Computed values

Compound & Symmetry & Case & Theory & Remark & Calculated Eg [eV] \\
\hline
HfWSi & - & film, in (100) orientation,, about 10 Å thick & MGGAC & - & 0.00 \\
FeCuO & No. 129 & two-dimensional crystal, 1 layer & rVV10 & not the ground state & 0.00 \\
Sc4BBi2 & I4/mmm & (001) surface, 15.0 Å film & HISS+SOC & - & 0.00 \\
Ta₃TiC₃Si & No. 8 & (010) surface, 7.6 Å film & WC & - & 0.00 \\